Simulation summary

[r²SCAN] B4PF9 in Pnma, (010)-oriented surface: surface energy = 0.05 J/m2